formula; symmetry; system; method; result
Y6ScInN8; P2/m, monoclinic; uniaxial [100] strain of +1.6%; PET-OMat-S (machine-learned potential); V/N 14.2 Å^3/atom
KNiRhCl6; P312, trigonal; -; rMGGAC; magnetic moment 0.22 Bohr magnetons per atom
MgLa2Zn3; P4/mmm, tetragonal; -; DFT-r2SCAN; "a 3.500 Å; lattice parameter c 11.37 Å; volumetric mass density 5.941 g/cm^3; average nearest-neighbour interatomic distance 3.059 Å; shortest Mg–neighbor distance in the first coordination shell 2.891 Å; longest Mg–neighbour distance in the first coordination sphere 2.891 Å"
Ga2AlPAs2; Imm2; -; GW (G0W0 from HSE06); calculated minimum direct band gap 2.516 eV